At the PBE0-D3(BJ)//ωB97X-D3(BJ) level, the gas-phase dissociative ionization e⁻ + Ta(OEt) → Ta⁺ + OEt + 2 e⁻ (remark: not checked against measurements; an atom's spin-orbit lowering may be too small; a structure keeps a stray imaginary mode) shows a 0 K thermochemical threshold energy of 11.65 eV. At the r2SCAN meta-GGA level, C-segregated Ir(111)/TiN(001) coincidence interface (most stable interstitial site, one solute atom per 1.02 nm², matched at 16:11 surface cells, rotated by 4.3°, TiN strained by 3.6% and 0.3%) (remark: not checked against measurements; an idealized interface, with no sites tried inside the TiN) shows an E_seg relative to an interstitial site in bulk Ir (negative if bound) of -2.31 eV. According to r²SCAN+rVV10//rev-vdW-DF2, the dissociation of adsorbed CH3CCH into adsorbed CH3CC and H on Ru(10-15) (remark: the same calculation in rev-vdW-DF2 missed its lab check) has an energy barrier for the surface reaction from the adsorbed initial state of 0.13 eV and an Ea,app (from the gas-phase reactant) of -3.42 eV. According to r2SCAN meta-GGA, P42/nmc tetragonal HfO2 containing 12.5% lanthanum and 6.25% molybdenum on the metal sites (stress-free, one quasi-random Hf26La4Mo2O64 cell) (remark: not checked against measurements; the tetragonal cell is distorted, and is tetragonal only on average) has a computed VBM–CBM gap (counting any defect levels) of 2.6 eV. At the HSE06 on r²SCAN geometries level, an O atom (bonded to 3 Ga; to 4 Ga without the defect; 3.02 Å from the defect) at interstitial H (charge -1; as a hydroxyl; nearest metals Ga at 2.6 Å, Ga at 2.6 Å, Ga at 2.8 Å, Ga at 2.8 Å and Ga at 2.9 Å) in amorphous Ga2O3 (a-Ga2O3) (remark: such values missed their lab check; a learned potential made the glass; metals trap two of the electrons, and in HSE06 such forms are almost never as stable as charge +1) shows a C_Q (e²qQ/h) of ¹⁷O of -3.52 MHz. At the r²SCAN+rVV10 level, rock-salt Al0.83Sc0.17N doped with 12.5 at.% In (cation basis) (stress-free, one quasi-random Al34Sc8In6N48 cell) shows a volume per cation of 18.74 Å³. At the scalar-relativistic PBE0 level, an isolated Re⁰–Pb⁰ atom pair (lowest electronic state found, relative to the separate atoms) (remark: not checked against measurements; lacks spin-orbit coupling, which matters here) shows a potential energy of interaction with the atoms 2 Å apart of 3.024 eV, a potential energy of interaction with the atoms 2.2 Å apart of -0.480 eV and a potential energy of interaction with the atoms 2.4 Å apart of -1.766 eV. At the r²SCAN on r²SCAN+rVV10 geometries level, a surface In atom (bonded to 4 O, and to 2 F of the adsorbate; 1.2 Å below the adsorbate-free surface's top heavy atom) beside reacted ClF3 (split into ClF2O (with O from the slab, on In) and F (on In)) on InGaZnO4 (amorphous, 6.9 surface OH per nm²) (coverage 0.86 per nm²) (remark: one small patch, and a learned potential made the glass; the surface is metastable, as it has a lower form; other products may be lower) shows a Bader atomic charge q(In) in the electronic ground state of 2.02 e and a Q_Bader of In (final state, incl. core-hole charge) of 2.49 e.